DFT results

1. α-cristobalite SiO₂(101) slab bearing 4.9 single silanols (≡Si-OH) per square nanometer of surface, band of the antisymmetric Si-O stretch of O bonded to two Si (one mode per cell) at the reacting site before the step O-SiMe3* + AlMe2(OiPr) → O-AlMe(OiPr)* + SiMe4 (earlier: SiMe3(NMe2) binds at O-H and loses NMe2 as HNMe2), simulation cell of 1.6 nm²: PBEsol average interatomic distance in the bonds that stretch 1.637 Å
2. the reaction RuO4* → RuO3* + O* on Ru(10-15) precovered with 8.9 CO per nm², 1.35 nm² cell: RPBE//rev-vdW-DF2 (remark: the barrier may be too high, as the path starts above the reactants' lowest state; the layer rearranges into a higher form than its reference, and a lower one may exist; the search may have missed a lower arrangement of the layer; the saddle is mainly another motion than the bond's breaking) transition-state level on the energy profile, with the gas-phase reactant as zero -0.22 eV, transition-state energy relative to that on the clean surface, both referenced to the gas phase 4.35 eV
3. amorphous In-Ga-Zn oxide (In:Ga:Zn = 10:1:1), O atom (bonded to 4 In; 3.58 Å from the defect) at interstitial H (charge +1; as a hydroxyl; nearest metals In at 2.8 Å, In at 2.9 Å, In at 2.9 Å, In at 3.0 Å and In at 3.0 Å): r2SCAN (remark: not checked against measurements; a learned potential made the glass; includes a lasting rearrangement of the glass; without the cell's charged background, about 0.2 eV higher per unit of positive charge; with the core hole its sign may differ) O 1s XPS binding energy shift (initial-state approximation) referenced to the mean of all O sites in the defect-free film 0.23 eV, initial-state O 1s core-level shift (CLS) from the same atom's binding energy in the pristine structure 0.01 eV
4. heavily Te-doped InN (P6₃mc) at a doping level of 8.9×10²⁰ cm⁻³ (2.78% of N replaced), periodic neutral impurities, r2SCAN lattice of the undoped host, spin-orbit coupling neglected: r2SCAN (remark: not checked against measurements) Fermi energy above the conduction band edge for jellium doping of the pure host to the same electron density 1.585 eV
5. Ta (110) surface, no adsorbates, etch step CF4(g) → CF (on 3 Ta) + 3 F (each on 3 Ta) (CF4 breaking its C-F bond), cell area 1.23 nm²: RPBE//r²SCAN+rVV10 (remark: not checked against measurements) reaction barrier with respect to the adsorbed reactant 1.23 eV, relative energy of the transition state, with the separated reactants as zero 1.31 eV, E_a,rev 6.95 eV, overall barrier (largest rise from any state to a later one) 1.31 eV
6. copper (Cu) (Fm3̄m), cleavage through a sheet of Bi on Cu sites in the (111) plane, bismuth sheet concentration 6.03/nm², equivalent to 1 in every 3 primitive planar cells, neutral supercell, split at an interlayer distance of 2.06 Å: RPBE on rescaled r²SCAN geometries (remark: not checked against measurements; the guests by themselves already part the crystal) W_sep(with Bi) − W_sep(pure) per Bi atom for rigid cleavage -1.74 eV, maximum traction under rigid separation (estimated at the r2SCAN peak-traction opening) 4.78 GPa, relative change in cohesive strength vs. the pure crystal (estimated at the r2SCAN peak-stress separation) -72.4 %
7. gas-phase protolysis Pt(CH3)(cod)I + HI → Pt(cod)I2 + CH4, cod: 1,5-cyclooctadiene: r²SCAN-D4//ωB97X-D3(BJ) (remark: the same calculation in ωB97M-V missed its lab check on transition metals' reaction enthalpies) reaction enthalpy ΔH_r (298 K) -123.4 kJ/mol
8. unsupported 8-cation-layer (101) slab cleaved from ferroelectric o-Hf₀.₅Zr₀.₅O₂ (Pca21), polar c axis, alternating Hf and Zr planes, 3 O adsorbed as peroxide on each surface per 37 Å² cell: r²SCAN+rVV10 (remark: not checked against measurements; includes the effect of the field from its faces' net charge) surface excess stress per side of the slab, parallel to the 5.04 Å cell axis (negative if compressive) -1.81 N/m, excess stress per surface transverse to the 5.04 Å cell edge (positive values tensile) 3.87 N/m, absolute off-diagonal in-plane component of the excess stress tensor per face, with one axis along the 5.04 Å cell edge 0.62 N/m
9. reaction Ni(tmeda)Cl₂* + AlI₃* → Ni(tmeda)Cl* + AlClI₃* on Al-terminated NiAl(100), tmeda: tetramethylethylenediamine: r²SCAN+rVV10//rev-vdW-DF2 (remark: this method puts whole depositions too far uphill; an adsorbate has partly split) reaction energy with each species adsorbed separately -0.36 eV
10. abstraction Al(CH₃)₂Cl(g) + CF₃(g) → Al(CH₂)(CH₃)Cl(g) + CHF₃(g): transition-state theory with Eckart tunneling on r²SCAN-D4//ωB97X-D3(BJ) log10 rate constant (cm3 molecule-1 s-1, 100 °C, high-P limit) -16.9, log10 rate constant (cm3 molecule-1 s-1, 200 °C, high-P limit) -16.5, log10 rate constant (cm3 molecule-1 s-1, 300 °C, high-P limit) -16.1, log10 rate constant (cm3 molecule-1 s-1, 400 °C, high-P limit) -15.9
11. gas-phase protonolysis MoO₂F₂ + (CH₃)₃CNH₂ → MoO₂((CH₃)₃CNH)F + HF: r²SCAN-D4//ωB97X-D3(BJ) (remark: the same calculation in ωB97M-V missed its lab check on transition metals' reaction enthalpies) reaction enthalpy ΔH_r (298 K) 25.0 kJ/mol
12. bilayer of a-SiO₂ on top of a-InGaZnO₄, In atom (bonded to 5 O at 2.04 to 2.35 Å; 2.5 Å from the defect's centre; 4.5 Å into the amorphous InGaZnO4 from the interface) at C on O's site with added H (charge +5; 5.2 Å into the amorphous InGaZnO4 from the interface) in a stack: r²SCAN ΔSCF on HSE06 geometries (remark: atoms' shifts narrowly missed their lab check; one small model of the interface; includes a wider rearrangement of the stack; an unsure alignment; atoms move off their sites) ΔE_B(In 3d) referenced to the average line position inside the a-InGaZnO₄ layer without the defect 0.68 eV
13. bare SnO₂(110) in the rutile structure, band of the antisymmetric Sn-O stretch of O bonded to Hf and three Sn (the lower in wavenumber of 2 such; one mode per cell) at the reacting site after the step HfCl4 → HfCl3* + Cl*, simulation cell of 1.3 nm²: r²SCAN+rVV10 (remark: not checked against measurements; the product may have lower forms; less sure, as it couples to atoms that were held) surface-normal component of the infrared intensity per cell 0.0 km/mol
14. beta-trisilicon tetranitride (P6₃/m), P substitutional on Si neighboring a P substitutional on Si, net magnetization 0 μB (q = +2), 1 μB (q = +1): DD-r²SCAN (remark: one charge is never the lowest (negative U); the pair isn't bound at some charges) (2+/+) level relative to the valence band maximum 4.02 eV, (2+/+) level's depth below the conduction band minimum 2.93 eV
15. Au(111) (clean surface), surface Au atom (bonded to 9 Au, and to Mo of the adsorbate; level with the adsorbate-free surface's top heavy atom; one of 2 alike) beside the adsorbed product of the step MoO2Cl2 → MoO2Cl* + Cl*, at a coverage of 0.86/nm²: r²SCAN+rVV10 (remark: the real surface's full reconstruction is left out; the product may have lower forms) lower end of the Au–Au bond-length range 2.80 Å, Au-Au bond length (max) 2.97 Å, Au(surface)-Mo(adsorbate) bond distance 2.95 Å
16. 3C-carborundum, Co substitutional on Si, 3C polytype, charge 0, spin 1/2, about Cs symmetry, nucleus: Si with 4 C at 1.86 to 1.89 Å, 3.13 Å from the atom with the most spin: PBEsol on HSE06 geometries (remark: another electronic state than HSE06's) atomic spin population (Voronoi partitioning) 0.018 electrons
17. indium monophosphide (InP), In vacancy neighboring a S substitutional on P, lowest-energy configuration for each charge state: HSE06 (remark: the spin is unsure) defect level E(0/-1) − E_v, hydrostatic strain with ΔV/V₀ = -1.5% 0.380 eV, defect level E(0/-1) − E_v, hydrostatic strain with ΔV/V₀ = +1.5% 0.469 eV, defect level (0/-1) above E_v with +2% biaxial strain in the (001) plane, in the energetically preferred orientation 0.356 eV, Fermi level above E_V at which the stable charge state changes between 0 and -1, for the lowest-energy defect orientation at -1% strain under uniaxial stress along [110] 0.356 eV, Fermi level above E_V at which the stable charge state changes between 0 and -1, for the lowest-energy defect orientation at +1% strain under uniaxial stress along [110] 0.415 eV
18. elementary step CHCHCHCHC* + O* → CCHCHCHC* + OH* on Pt(111): RPBE//rev-vdW-DF2 activation energy relative to the separately adsorbed reactants 1.29 eV
19. an As vacancy near the interface of pseudomorphic In0.5Al0.5As on In0.5Ga0.5As(001), 5.1 Å into the In0.5Al0.5As from interface 1, at a site bonded to 2 Al + 2 In: HSE06 (remark: one site in one model; one charge is only metastable; the defect moves or rebonds away from this site; not converged with the cell's size; this method missed its lab check; includes rebonding) mass-weighted structural difference between the equilibrium geometries in charge states -1 and -3 19.0 amu^½ Å
20. amorphous In-Ga-Zn oxide (In:Ga:Zn = 1:1:4), O atom (bonded to 1 In, 1 Ga and 2 Zn; 2.73 Å from the defect) at an O vacancy holding two H (charge +2; as one H on metal and a hydroxyl; the missing O was bonded to 1 In, 1 Ga and 2 Zn; nearest metals Ga at 1.9 Å, Zn at 2.0 Å, In at 2.6 Å, Ga at 3.3 Å and Zn at 3.5 Å): LAK on r²SCAN geometries (remark: such values missed their lab check; a learned potential made the glass; the structure isn't a minimum in HSE06) ¹⁷O quadrupolar coupling constant C_Q 1.84 MHz
21. CHCHCCHCHCO on Rh(100): RPBE//rev-vdW-DF2 (remark: the same calculation in rev-vdW-DF2 missed its lab check) formation energy E_f with respect to gaseous CH₄, H₂O and H₂ 7.64 eV
22. molybdenum (Mo) (Im3̄m), free-standing 1.18 nm thick (111) film, 13-atomic-layer slab, ordered H adsorption on the top side at a coverage of 5.8 × 10¹⁴ atoms/cm², conduction along [101̄] at 300 K: PBEsol on rescaled r²SCAN geometries (remark: not checked against measurements) width-normalized ballistic conductance 7.29 G₀/nm, ballistic Landauer conductance per cross-sectional area G/A 0.481 ×10¹⁵ S/m², area-normalized ballistic conductance relative to bulk 0.389, bulk-normalized conductivity (CRTA, same τ as bulk) 0.123, ballistic conductance ratio G/G_clean (same crystallographic direction) 0.945
23. polar Pca2₁ phase of Hf₀.₅Zr₀.₅O₂ with 3.12 cat.% Sc and H on 1.56% of anion sites, no applied stress, Zr₁₆Hf₁₅ScO₆₃H quasirandom supercell (one configuration), homogeneous reversal via polar-spacer layer interchange: PBEsol (remark: not checked against measurements; another path to the same state is lower) polarization switching barrier 102.1 meV per formula unit
24. a free-standing (001) film of 6 cation layers cut from monoclinic (P21/c) ZrO2, 2×1 cell, bare, doped with 1 Al for Zr and 1 interstitial H per 54 Å² cell, dopants in the second cation layer: one-shot HSE06 on r²SCAN+rVV10 orbitals and geometries (remark: not checked against measurements) energy of solution of aluminum from corundum and H₂O, forming monoclinic ZrO₂ 0.113 eV per Al